crystal & case & theory & remark & min. harmonic freq. in the band [cm^-1] & harmonic wave number of the uppermost mode in the band [cm^-1] \\
\hline
H/Si(100)-(2×1) at 1 ML coverage (one H on each dimerized Si) & band of the rock of CH3 bonded to Si (mixed with the antisymmetric Si-C stretch of CH3 bonded to Si; the 3rd highest in wavenumber of 3 such; 3 modes per cell) at the reacting site after the step Si-H* + SiMe3(NMe2) → Si-SiMe3* + HNMe2, 1.2 nm² cell & r2SCAN+rVV10 & the product may have lower forms & 667 & 691 \\